Calculated properties

SiH2I2 adsorbed on Ru/Si-terminated CsCl-type RuSi(110) precovered with 12.3 O per nm², 0.97 nm² cell; rev-vdW-DF2 (remark: the surface itself rearranges; the layer rearranges into a lower form than its reference; it may split as it lands; the search may have missed a lower arrangement of the layer; may include a further rebuilding of the surface); longest iodine-silicon bond length in the adsorbate: 2.46 Å; r(Si–H) within the adsorbate: 1.49 Å